DFT results

| Compound | Case | Theory | Remark | Result |
|---|---|---|---|---|
| a-InGaO (In:Ga = 1:5) | Ga atom (neighbours O at 1.82, 1.83, 1.90, 2.15 and 2.26 Å; nearest metal Ga at 2.90 Å), non-defective cell, melt-quench realization 7 | HSE06 ΔSCF on r²SCAN geometries | not checked against measurements; a learned potential made the glass | ΔBE(Ga 2p) relative to the Ga mean in the defect-free film 0.27 eV |
| a-GaZnO (Ga:Zn = 5:1) | Ga atom (neighbours O at 1.82, 1.84 and 1.95 Å; H at 1.55 Å; nearest metal Ga at 3.12 Å; 1.55 Å from the defect) at an O vacancy holding one H (charge +1; as H on metal; the missing O was bonded to 3 Ga; nearest metals Ga at 1.8 Å, Ga at 2.1 Å, Ga at 2.9 Å, Ga at 3.1 Å and Ga at 3.7 Å) | LAK ΔSCF on r²SCAN geometries | not checked against measurements; a learned potential made the glass; includes a lasting rearrangement of the glass; without the cell's charged background, about 0.2 eV higher per unit of positive charge | ΔBE(Ga 2p) relative to the Ga mean in the defect-free film -0.26 eV |
| pseudomorphic Al0.25Ga0.75N on GaN(0001) | Ga atom (bonded to 3 N at 1.88 Å; 2.0 Å from the defect's centre; 6.0 Å into the GaN from the interface at the N face (000-1) of GaN) at interstitial H (charge +1; 5.0 Å into the GaN from the interface at the Ga face (0001) of GaN) in a stack | r²SCAN ΔSCF on HSE06 geometries | atoms' shifts narrowly missed their lab check; one small model of the interface; the alloy is an ordered stand-in | change in the same atom's Ga 2p binding energy on introducing the defect 1.09 eV |
| amorphous In-Ga-Zn oxide (In:Ga:Zn = 1:3:2) | Ga atom (with a share of the trapped electrons; neighbours O at 1.86, 1.90, 1.91 and 2.10 Å; nearest metal In at 2.74 Å; 1.76 Å from the defect) at an O vacancy (charge 0; the missing O was bonded to 1 In and 2 Ga; nearest metals Ga at 1.8 Å, In at 1.8 Å, Ga at 2.8 Å, Ga at 3.3 Å and Zn at 3.3 Å) | HSE06 ΔSCF on r²SCAN geometries | not checked against measurements; a learned potential made the glass | ΔBE(Ga 2p) relative to the Ga mean in the defect-free film -0.65 eV |
| amorphous Ga2O3 | Ga atom (neighbours O at 1.82, 1.85, 1.96 and 1.97 Å; nearest metal Ga at 3.14 Å; 3.32 Å from the defect) at an O vacancy (charge +2; the missing O was bonded to 3 Ga; nearest metals Ga at 1.6 Å, Ga at 2.5 Å, Ga at 2.7 Å, Ga at 3.2 Å and Ga at 3.3 Å) | LAK ΔSCF on r²SCAN geometries | not checked against measurements; a learned potential made the glass; without the cell's charged background, about 0.2 eV higher per unit of positive charge | ΔBE(Ga 2p) relative to the Ga mean in the defect-free film 0.61 eV |
| a-GaZnO (Ga:Zn = 1:1) | Ga atom (neighbours O at 1.95, 1.96, 1.98 and 2.12 Å; H at 1.55 Å; nearest metal Ga at 2.82 Å; 1.55 Å from the defect) at interstitial H (charge -1; as H on metal; nearest metals Ga at 1.5 Å, Zn at 2.1 Å, Ga at 2.7 Å, Zn at 2.9 Å and Ga at 3.1 Å) | LAK ΔSCF on r²SCAN geometries | not checked against measurements; a learned potential made the glass; usually not the lowest form at this charge; includes a lasting rearrangement of the glass; without the cell's charged background, about 0.2 eV higher per unit of positive charge | ΔBE(Ga 2p) relative to the Ga mean in the defect-free film -0.18 eV |
| amorphous In-Ga-Zn-O (In:Ga:Zn = 1:2:1) | Ga atom (with a share of the trapped electrons; neighbours O at 1.86, 1.87 and 1.92 Å; nearest metal In at 2.64 Å; 1.7 Å from the defect) at an O vacancy (charge 0; the missing O was bonded to 1 In, 1 Ga and 1 Zn; nearest metals In at 1.3 Å, Ga at 1.7 Å, Zn at 3.2 Å, In at 3.4 Å and Zn at 3.5 Å) | HSE06 ΔSCF on r²SCAN geometries | not checked against measurements; a learned potential made the glass; includes a lasting rearrangement of the glass | ΔBE(Ga 2p) relative to the Ga mean in the defect-free film 0.11 eV |
| amorphous Al2O3 on amorphous InGaZn4O7 | Ga atom (bonded to 3 O at 1.87 to 1.91 Å and 1 N at 1.90 Å; bonded to the added N; 2.6 Å into the amorphous InGaZn4O7 from the interface) at an O vacancy with added N (charge -1; 0.9 Å into the amorphous InGaZn4O7 from the interface) in a stack | HSE06 ΔSCF | atoms' shifts narrowly missed their lab check; one small model of the interface | change in the same atom's Ga 2p binding energy on introducing the defect -0.90 eV |